Within r²SCAN+U shifted to the HSE06 gap, FeSb3(PO4)4 [Pm] is found to have a refractive index at 589 nm (at 31° from a) of 1.92, a refractive index at 589 nm (along b) of 2.03 and a refractive index at 589 nm (at 38° from c) of 2.04.

CrBiCaO5 [P21/c] was studied in r²SCAN+U shifted to the HSE06 gap, where its refractive index at 589 nm (at 3° from a) equals 2.07, its refractive index at 589 nm (nearly perpendicular to the ab plane) equals 2.34 and its refractive index at 589 nm (along b) equals 2.59.

Na5I4Br [I4/mmm] was studied in r²SCAN+rVV10 shifted to the HSE06 gap, where its refractive index at 589 nm (across c) equals 1.87 and its refractive index at 589 nm (along c) equals 1.86.

AgAsSe2 [P3m1] was studied in r²SCAN+rVV10 shifted to the HSE06 gap, where its refractive index at 589 nm (across c) equals 3.47 and its refractive index at 589 nm (along c) equals 3.04.

Within r²SCAN+rVV10 shifted to the HSE06 gap, DyTb2Na3Te6 [C2/m] is found to have a refractive index at 589 nm (perpendicular to the ab plane) of 2.74, a refractive index at 589 nm (along a) of 3.06 and a refractive index at 589 nm (along b) of 3.06.

Within r²SCAN+rVV10 shifted to the HSE06 gap, HgInTeI [P3m1] is found to have a refractive index at 589 nm (across c) of 3.09 and a refractive index at 589 nm (along c) of 3.53.

Ag5LiBr2Cl4 [Amm2] was studied in r²SCAN+rVV10 shifted to the HSE06 gap, where its refractive index at 589 nm (along a) equals 2.09, its refractive index at 589 nm (along b) equals 2.03 and its refractive index at 589 nm (along c) equals 2.05.

t-hafnia was studied in r²SCAN shifted to the HSE06 gap, where its refractive index at 589 nm (across c) equals 2.17 and its refractive index at 589 nm (along c) equals 2.07. Measurements on HfO2 (phase not stated) find a refractive index of 2.122 (at 589 nm) and a refractive index of 1.95 (infrared).